Simulation summary

Within DFT (LDA), the (11-20) face of hexagonal Fe3Mn (#187) (6.1-Å-thick slab) (remark: doubtful: it includes the strain energy of another functional's geometry) is found to have a surface energy γ of 4.69 J m⁻².
Experimentally, SnO2 (P42/mnm) has an electron affinity of 4.8 eV. Within DFT (PBE), the (0001) surface of SnO2 (P3121) (10.6 Å film) is found to have an electron affinity (EA) of 5.69 eV.
Within HSE06@PBE, the (11-20) face of rhombohedral CdSeTeZn (#160) (4.4-Å-thick slab) is found to have a computed minimum vertical band gap of 2.816 eV.
The (010) face of beta-Ga2Se3 (18.0-Å-thick slab) was studied in BLYP (remark: doubtful: it includes the strain energy of another functional's geometry), where its surface energy γ equals 0.21 J m⁻².
Within r²SCAN+rVV10, hexagonal B2Ta is found to have an electronic density of states near the Fermi level (within about 0.4 eV) of 0.299 states/eV per atom.
Within PET-OMat-S+D3(BJ) (machine-learned potential), a 2D sheet of hexagonal S2W (#194) (4-layer) is found to have a cleavage energy E_cl of 0.55 J m⁻².
Within DFT (PBEsol), the (110) face of tetragonal CaLiMg2 (#123) (5.1-Å-thick slab) is found to have a surface energy γ of 0.67 J m⁻².
Within DFT (r2SCAN), the (110) face of Heusler AlMn2V (#225) (6.1-Å-thick slab) (remark: doubtful) is found to have an electronic density of states near the Fermi level (within about 0.2 eV) of 0.535 states/eV per atom, a spin polarisation near the Fermi level of -31.57 % and a largest single-site spin moment (m_max) of 3.724 μ_B.
Within DFT (r2SCAN), a slab cut parallel to the (10-11) plane of Ni3S2 (thickness ~8 Å, Cr replacing the outermost Ni atoms) (remark: doubtful) is found to have a work function φ of 3.94 eV.
A neutral Ge interstitial in Pt2GeSi (Pmc21) (32-atom cell, from the pure elements) was studied in DFT (PBE) (remark: doubtful: it includes the strain energy of another functional's geometry), where its formation enthalpy equals 4.60 eV.
Within DFT (PBEsol), orthorhombic AlAs3GaIn2Sb (#25) is found to have an E_f of -0.21 eV atom⁻¹.
Within DFT (PBEsol), a neutral vacant K site (7-fold site) in orthorhombic FK2O3P (#62) (28 atoms per supercell, pure elements as reference) (remark: doubtful) is found to have a formation enthalpy of 5.02 eV.
rhombohedral GeSeSnTe (#160) was studied in r²SCAN+SOC (remark: doubtful: it includes the strain energy of another functional's geometry), where its E_f equals -0.19 eV atom⁻¹.
Within PBE+D3(BJ), rhombohedral SSb2Te2 (#160) is found to have a cell volume per atom of 28.3 Å^3/atom.
Within HSE06@PBE, monoclinic GeO4Sn (#14) is found to have a computed minimum vertical band gap of 2.554 eV.
The (110) face of cubic AgCuNiSn (#216) (6.5-Å-thick slab) was studied in PET-OMat-S (machine-learned potential), where its surface energy γ equals 0.91 J m⁻².
Within DFT (PBE), the (11-20) face of rhombohedral Al2Ga3P5 (#160) (3.9-Å-thick slab) is found to have a computed minimum vertical band gap of 2.136 eV.
Within DFT (PBE), the (010) face of orthorhombic PtRu2 (#71) (7.6-Å-thick slab) is found to have an electronic density of states near the Fermi level (within about 0.2 eV) of 1.472 states/eV per atom.
anti-K2NiF4-type OSb2Sr4 was studied in PBE+D4, where its direction-averaged hole mass m_h (harmonic mean) equals 0.249 mₑ.
Within MACE-MPA-0 (machine-learned potential), rhombohedral LiMgMn3O8Zn (#160) is found to have a Hill-averaged shear modulus G_H of 45.71 GPa, a Hill-averaged Young's modulus of 124.0 GPa, a second-order elastic constant C11 of 235.1 GPa, a second-order elastic constant C12 of 137.9 GPa, a second-order elastic constant C13 of 84.54 GPa and a second-order elastic constant C33 of 219.9 GPa.
A neutral vacancy (site 2 of 2) in dhcp Al (48-atom supercell) was studied in DFT (PBEsol) (remark: doubtful), where its electronic density of states near the Fermi level (within about 0.4 eV) equals 0.429 states/eV per atom.
Within r²SCAN+rVV10, the (001) face of B1 InN (11.6-Å-thick slab) is found to have a work function φ of 4.35 eV.
A neutral vacant In site (next to 4 As) in trigonal AsGaInP (#156) (36-atom supercell) was studied in DFT (PBE), where its mean outward relaxation of the nearest neighbours around the defect equals -0.410 angstrom and its maximum change in position of a host atom equals 0.466 angstrom.
Within revPBE, orthorhombic RuW (#38) (remark: doubtful: the average over energy may be far from the value at the Fermi level itself, and can even change the other way) is found to have an electronic density of states near the Fermi level (within about 0.4 eV) of 0.772 states/eV per atom.
Within DFT (r2SCAN), the (10-10) face of hexagonal C3V2W (#190) (8.5-Å-thick slab) is found to have an electronic density of states near the Fermi level (within about 0.2 eV) of 0.456 states/eV per atom.
Within SevenNet-l3i5 (machine-learned potential), the (010) surface of CsHClF (Ima2) (6.9 Å film) is found to have a surface energy γ of 0.11 J m⁻².
Within DFT (PBE), tetragonal In5Sb3 (#139) is found to have a density of 7.006 g cm⁻³, an average nearest-neighbor distance of 3.334 angstrom, an a-axis length of 8.172 angstrom, a lattice parameter c of 6.668 angstrom, an average distance from In to its 10 nearest neighbors of 3.335 angstrom and an average distance from Sb to its 10 nearest neighbors of 3.335 angstrom.
Experiment gives bulk GaP (zincblende, F-43m) a smallest direct gap of 2.89 eV (0 K). The (110) face of cubic GaP (9.6-Å-thick slab) was studied in LDA (VWN), where its computed minimum vertical band gap equals 1.580 eV.
A neutral vacant Sr site in tetragonal NbO6RuSr2 (#87) (30 atoms per supercell, pure elements as reference) was studied in DFT (PBEsol), where its formation enthalpy equals 4.94 eV.
monoclinic O3ScY (#8) was studied in MACE-MPA-0 (machine-learned potential), where its E_f equals -3.58 eV atom⁻¹.
Within DFT (PBEsol), an Au-for-Pt substitution (6-fold site) in trigonal HgPt2Se3 (#164) (doped with 25% gold) is found to have an electronic density of states near the Fermi level (within about 0.4 eV) of 0.285 states/eV per atom.
Within DFT (PBEsol), a (001) film of PtAl (about 7 Å thick, with Ga for the outermost Al) is found to have a work function φ of 4.68 eV.